Calculated properties

formula; space group; case; theory; remark; result
β-Si3N4(0001) with 6.0 NH2 and 6.0 NH per nm²; -; etch step (*N)2(*NH)SiH + HF(g) + H2O(g) → (*N)2SiHF···*NH2 + H2O(g) (HF adding across the Si-N back bond (to *NH), with H2O as the proton's relay), 1.50 nm² cell; HSE06-D3(BJ)//r2SCAN+rVV10; -; lowest unoccupied energy level of the slab relative to vacuum after the reaction step and removal of any gaseous product -0.77 eV
neutral Fe atom interacting with a neutral Ni atom in vacuum; -; putative electronic ground state; scalar-relativistic r2SCAN; -; "relative energy E_rel of the second-lowest vs. the lowest electronic configuration found at 0.3 Å 0.06 eV; relative energy E_rel of the second-lowest vs. the lowest electronic configuration found at 0.35 Å 0.56 eV; relative energy E_rel of the second-lowest vs. the lowest electronic configuration found at 0.45 Å 0.33 eV; relative energy E_rel of the second-lowest vs. the lowest electronic configuration found at 0.5 Å 0.25 eV; relative energy E_rel of the second-lowest vs. the lowest electronic configuration found at 0.6 Å 0.26 eV; relative energy E_rel of the second-lowest vs. the lowest electronic configuration found at 0.7 Å 0.60 eV"
amorphous mixed oxide of indium, gallium and zinc in the atomic proportions 2:1:1; -; "In atom (bonded to 5 O; to 6 O without the defect; 2.39 Å from the defect) at an O vacancy (charge 0; the missing O was bonded to 2 In, 1 Ga and 1 Zn; nearest metals Zn at 1.4 Å, In at 2.3 Å, In at 2.4 Å, Ga at 2.4 Å and Zn at 3.5 Å)"; LAK on r2SCAN geometries; "such values missed their lab check, which had only other elements; a learned potential made the glass; it may ionize in a larger cell"; nuclear quadrupole interaction constant C_Q(¹¹⁵In) 151 MHz
4H-SiC; P63mc; O on C's site, on the hexagonal site of C, net spin 0 μB at charge +2 and 1 μB at charge +1; HISS; such barriers missed their lab check, and real ones can be far lower; "classical hole capture barrier at charge +1 from the configuration coordinate diagram 2.40 eV; Marcus activation energy for hole capture by the defect in charge state +1 1.02 eV"
the gas-phase reaction Sr(iPr-amd)2 → Sr(iPr-amd) + iPr-amd; -; iPr-amd: N,N'-diisopropylacetamidinato; r2SCAN-D4//PBE0-D3(BJ); not checked against measurements; ΔH_diss(298 K) of the bond 378.0 kJ mol⁻¹
polar Pca2₁ Hf0.5Zr0.5O2 with cation-site Ta and anion-site N fractions of 6.25% and 3.12% respectively; -; σ = 0, single SQS configuration, Hf15Zr15Ta2O62N2; GGA-PBEsol; not checked against measurements; "Hill-averaged bulk modulus 217 GPa; Hill-averaged shear modulus 109 GPa"
an isolated pair of neutral Rh and Xe atoms; -; lowest electronic state found, spin-unrestricted; scalar-relativistic r2SCAN; -; "mean-square total spin ⟨S²⟩ at a distance of 2.4 Å 0.76; mean-square total spin ⟨S²⟩ at a distance of 2.6 Å 0.78"
α-quartz SiO2; -; B_Si-As_Si associate, charge -1, spin 1/2, about C1 symmetry, nucleus: O with 1 B at 1.49 Å and 1 As at 1.77 Å, 1.77 Å from the atom with the most spin; DD-PBE0 on HSE06 geometries; this charge is never the stable one; "isotropic part of the ¹⁷O hyperfine tensor -75.2 MHz; ¹⁷O anisotropic hfi parameter (A∥ − a)/2 -52.6 MHz; oxygen-17 quadrupole coupling constant (QCC) -7.91 MHz; Voronoi spin population of the atom 0.281 electrons"